Computed values

## cubic barium fluorosilicate [No. 225], +4.5% biaxial strain in the (001) plane
r²SCAN results
ρ: 2.725 g/cm³
average nearest-neighbor distance: 1.810 Å
shortest Si–neighbor distance in the first coordination shell: 1.696 Å
longest Si–X distance (X = first-shell neighbor): 1.709 Å
out-of-plane strain ε⊥ for the (001) orientation: -0.791 %
measured: unstrained BaSiF6 (R-3m): density 4.279 g/cm³ (288 K)

## monoclinic lead antimonate [No. 12]
SOGGA results
static k value: 14.6

## tetragonal Cs2MoOBr5 [No. 107]
HSE06 results
largest local magnetic moment (spin contribution): 0.481 Bohr magnetons

## rhombohedral molybdenum disulphide
RS-DDH results
theoretical direct band gap: 2.223 eV

## Sb4AlNAs4 [I-4], -1% uniaxial strain along [110]
PBEsol results
lowest ω_opt(Γ) (< 0 if imaginary): 49.20 cm^-1

## RbNaTeCl6 [P312]
PBEsol results
theoretical direct band gap: 3.184 eV

## tetragonal HfTiZnIn [No. 99]
PET-OMat-S (machine-learned potential) results
bulk elastic modulus: 98 GPa

## open-framework silicon (Si24), +1.6% uniaxial strain along [010], other dimensions held
HSE06 results
average nearest-neighbor distance: 2.361 Å
shortest Si–neighbor distance in the first coordination shell: 2.360 Å
longest Si–X distance (X = first-shell neighbor): 2.397 Å

## trigonal TiSn2Se6 [No. 162]
r2SCAN+D3(BJ) results
DOS within ~0.2 eV of EF: 0.171 states/eV per atom

## rhombohedral CGeSi3 [No. 160]
PBEsol results
theoretical energy band gap: 0.00 eV

## hexagonal TiZrSnC [No. 186], on the lattice of ScZrSnC
r²SCAN results
e-ph resistivity at 300 K (I ∥ ab): 18.73 μΩ-cm
phonon-limited electrical resistivity ρc at 300 K: 66.67 μΩ-cm
electron-phonon coupling parameter: 0.431
average distance an electron travels between collisions at 300 K: 5.858 nm

## tetragonal BeZnGe2As4 [No. 82], +1% uniaxial strain along [110]
HSE06 results
lowest ω_opt(Γ) (< 0 if imaginary): 90.87 cm^-1